Computed values

formula; symmetry; functional; lowest optical phonon at the zone centre (negative if imaginary) [cm⁻¹]
V2Zn5Pt; C222; PET-OMat-S (machine-learned potential); 49.89